Q: What does DFT (LDA) give for Ba3ZrTiSnO9 in Amm2 (remark: doubtful: it includes the strain energy of another functional's geometry)?
A: The mixing energy relative to Ba3Ti2SnO9 and Ba3Zr2SnO9 in the Cmmm structure is 3.440 meV/atom.